Calculations on In4AlN4Sb (R3m) with PET-MAD-S 1.6 (machine-learned potential) (remark: doubtful: the cell is unstable against strain in DFT) yield an elastic tensor component C$_{11}$ of 159.1 GPa, an elastic tensor component C$_{12}$ of 78.64 GPa, an elastic tensor component C$_{13}$ of 22.75 GPa, an elastic tensor component C$_{33}$ of 106.4 GPa and an elastic tensor component C$_{44}$ of -3.63 GPa.
With PBEsol, we obtain for WPtCuZn (F-43m) (remark: doubtful: the cell is unstable against strain in DFT) an elastic tensor component C$_{11}$ of 212.3 GPa, an elastic tensor component C$_{12}$ of 231.0 GPa and an elastic tensor component C$_{44}$ of 98.24 GPa.
With PET-OMat-S (machine-learned potential), we obtain for cubic CuGa$_7$ (Fm-3m) an elastic tensor component C$_{11}$ of 58.61 GPa, an elastic tensor component C$_{12}$ of 59.45 GPa and an elastic tensor component C$_{44}$ of 3.62 GPa.
With MACE-MPA-0 (machine-learned potential), we obtain for Rb2TlTaSe4 (I-42m) an elastic tensor component C$_{11}$ of 29.46 GPa, an elastic tensor component C$_{12}$ of 5.99 GPa, an elastic tensor component C$_{13}$ of 4.39 GPa, an elastic tensor component C$_{33}$ of 31.38 GPa and an elastic tensor component C$_{44}$ of -4.22 GPa.
With SevenNet-0 (machine-learned potential), we obtain for tetragonal LaLuCu$_2$O$_2$S$_2$ (P4mm) an elastic tensor component C$_{11}$ of 162.6 GPa, an elastic tensor component C$_{12}$ of 58.35 GPa, an elastic tensor component C$_{13}$ of 64.54 GPa, an elastic tensor component C$_{33}$ of 134.3 GPa and an elastic tensor component C$_{44}$ of -1.80 GPa.
With PBEsol, we obtain for cubic LiAgS (F-43m) (remark: doubtful: the cell is unstable against strain in DFT) an elastic tensor component C$_{11}$ of 57.46 GPa, an elastic tensor component C$_{12}$ of 67.37 GPa and an elastic tensor component C$_{44}$ of 3.95 GPa.
With SevenNet-0 (machine-learned potential), we obtain for tetragonal PtZnSi (P4/nmm) (remark: doubtful: it relaxed to a cell whose proportions differ from the given one's by over 8%) an elastic tensor component C$_{11}$ of 147.0 GPa, an elastic tensor component C$_{12}$ of 88.65 GPa, an elastic tensor component C$_{13}$ of 96.66 GPa, an elastic tensor component C$_{33}$ of 147.7 GPa and an elastic tensor component C$_{44}$ of 12.09 GPa.
With PBEsol, we obtain for tetragonal V$_4$CuZn (P4/mmm) (remark: doubtful: the cell is unstable against strain in DFT) an elastic tensor component C$_{11}$ of 286.2 GPa, an elastic tensor component C$_{12}$ of 127.5 GPa, an elastic tensor component C$_{13}$ of 126.1 GPa, an elastic tensor component C$_{33}$ of 291.5 GPa and an elastic tensor component C$_{44}$ of 90.25 GPa.